DFT results

crystal; theory; Ge-O distance to the leaving ligand in the reactant [Å]; total Wiberg-Mayer bond order to the leaving ligand; relaxed force constant of the bond that breaks [N/m]; Bader charge on the leaving ligand in the reactant [e]; electronic dissociation energy to unrelaxed fragments [kJ/mol]
gas-phase reaction Ge(OH) → Ge + OH; PBE0-D3(BJ); 1.783; 1.06; 363; -0.63; 415